Computed values

| Crystal | Symmetry | Case | Theory | Result |
|---|---|---|---|---|
| vanadium tungsten boride V2WB6 | P6/mmm, No. 191 | neutral vacant vanadium site (Va_V), 27 atoms per supercell | DFT-r2SCAN | average outward relaxation of the first-neighbor shell around the defect -0.044 Å; greatest distance moved by any host atom 0.060 Å |
| cobalt zinc antimonide CoZnSb | F-43m, No. 216 | neutral Sb self-interstitial (Sb_i), 24 atoms per supercell | DFT-r2SCAN | DOS within ~0.4 eV of E_F 0.553 states/eV per atom |